{"formula": "TlHg3Sb2Br3", "sg": "Pbcm", "xc": "r2SCAN+rVV10", "mean Bader charge (Tl) [e]": 0.68, "mean Bader charge (Hg) [e]": 0.19, "mean Bader charge (Sb) [e]": 0.28, "mean Bader charge (Br) [e]": -0.60}